Compound  Space group  Case  Functional  Remark  Magnetic moment [μB/atom]
TaCoSe5  Cmcm  on the lattice of TaCoTe5  hybrid DFT (HSE06)  -  0.26
MnS  P63/mmc  -  PBEsol+SOC  not the ground state  1.00